DFT-r2SCAN run on Au4In2Sb [P21/m], neutral In self-interstitial (In_i), simulation box of 28 atoms finished: largest shift of a host atom = 0.790 Å
DFT-r2SCAN run on InGa2B2As5 [Cm], neutral As vacancy (VAs) (site 1 of 5), simulation box of 30 atoms finished: largest shift of a host atom = 0.436 Å
DFT-PBEsol run on Ba3Au2In7 [C2/m], neutral B interstitial defect (B_i), simulation box of 36 atoms finished: largest shift of a host atom = 0.281 Å
DFT-r2SCAN run on CaB2NbO6 [R-3], neutral B self-interstitial (B_i), simulation box of 40 atoms finished: largest shift of a host atom = 0.614 Å
DFT-r2SCAN run on Ca2ZnNSb [P4/mmm], neutral Zn-on-Ca antisite, 30-atom cell finished: largest shift of a host atom = 0.474 Å
DFT-r2SCAN run on La5Pd2Ga [Fmmm], neutral Ga interstitial, 32-atom cell finished: largest shift of a host atom = 1.964 Å
DFT-r2SCAN run on Ca3Au2AgIn3 [P31m], neutral Au-on-In antisite (AuIn), simulation box of 27 atoms finished: largest shift of a host atom = 0.141 Å
DFT-r2SCAN run on Au5Ag [Amm2], neutral H interstitial defect (H_i), simulation box of 36 atoms finished: largest shift of a host atom = 0.098 Å
DFT-r2SCAN run on Ta2Mo2CN3 [P3m1], neutral Ta-on-Mo antisite (next to 3 C and 3 N), 32-atom cell (remark: doubtful: the cells may differ in a second way, such as a distortion that only some of them made, so their differences needn't come from the stated change) finished: largest shift of a host atom = 0.115 Å
DFT-r2SCAN run on Sc8C3Se3O [R-3m], neutral Sc self-interstitial (Sc_i), simulation box of 30 atoms (remark: doubtful: the result may have an error that comes from the set-up or the analysis) finished: largest shift of a host atom = 2.142 Å
DFT-r2SCAN run on La2Pd4BiSb3 [P-4m2], neutral Sb self-interstitial (Sb_i), simulation box of 30 atoms finished: largest shift of a host atom = 1.308 Å
DFT-r2SCAN run on AlBNP [Pmc21], neutral B-on-Al antisite, 64-atom cell finished: largest shift of a host atom = 0.266 Å